Simulation summary

1. Cu10AgAu (space group C2/m): r2SCAN density 10.43 g/cm³, mean distance to the nearest neighbour 2.541 Å, lattice constant a 7.399 Å, lattice constant b 7.408 Å, lattice constant c 5.762 Å, β of the conventional cell 108.5 °